Calculated properties

PET-OMat-S (machine-learned potential) run on cubic Cl3CsPb (#221) finished: formation energy = -1.70 eV/atom
DFT (PBEsol) run on AlIn2Sb3 (#9) finished: formation energy = -0.09 eV/atom
r2SCAN+rVV10 run on CuInSn (#107) (remark: doubtful: it includes the strain energy of another functional's geometry) finished: formation energy = 0.15 eV/atom
PBE+U run on Ba3MnO7Ru (#107) finished: formation energy = -2.47 eV/atom
MACE-MPA-0 (machine-learned potential) run on Cu4SiCO6 (C2) finished: formation energy = -1.16 eV/atom
revTPSS run on ZrGeO4 (Pmmn) (remark: doubtful: it includes the strain energy of another functional's geometry) finished: formation energy = -2.33 eV/atom
DFT (PBE) run on ordered PtS0.5Se1.5 (#2) (remark: doubtful: it includes the strain energy of another functional's geometry) finished: formation energy = -0.34 eV/atom
vdW-DF2 run on orthorhombic BaO3Pb finished: formation energy = -2.06 eV/atom
DFT (PBEsol) run on AuCu5Sn2 (#38) finished: formation energy = -0.03 eV/atom
DFT-LDA run on Bi2La3O9Ti (#65) (remark: doubtful: it includes the strain energy of another functional's geometry) finished: formation energy = -2.47 eV/atom
PET-MAD-S 1.6+D3(BJ) (machine-learned potential) run on ordered InTe0.5Se0.25S0.25 (#156) finished: formation energy = -0.56 eV/atom
DFT-LDA run on Cr2O6PbSn (#99) (remark: doubtful: it includes the strain energy of another functional's geometry) finished: formation energy = -1.87 eV/atom